Calculated properties

Formula & System & Method & Remark & Energy of the segregated solute minus that of the solute on a substitutional site in bulk Cu [eV] \\
\hline
Ni impurity in the Σ17 (410)/[001] symmetrical tilt grain boundary of fcc Cu & solute on the Cu site 3.2 Å away from the interface plane, boundary area of 0.79 nm² per solute atom & r²SCAN & this method missed its lab check & 0.00 \\